Calculated properties

r²SCAN gives an O atom (neighbours Ga at 1.80 Å (which has 4 O), Ga at 1.86 Å (5 O), In at 2.33 Å (6 O); 2.6 Å from the defect) at an O vacancy (charge 0; the missing O was bonded to 3 Ga; nearest metals Ga at 1.6 Å, Ga at 2.0 Å, Ga at 2.1 Å, In at 3.3 Å and Ga at 3.4 Å) in In-Ga-O in the amorphous phase (In:Ga at. ratio 1:2) (remark: not checked against measurements; a learned potential made the glass; includes a lasting rearrangement of the glass; with the core hole its sign may differ) an initial-state O 1s binding-energy shift (relative to its element's mean in the defect-free film) of -0.33 eV and an initial-state O 1s binding-energy shift (relative to the same atom without the defect) of 0.53 eV.